Calculated properties

rhombohedral IrF3 (R-3c), (0001) surface plane | RPBE (remark: relaxed again to a volume 16% larger than its try's) | DFT-RPBE adsorption energy E_ads of H: -0.88 eV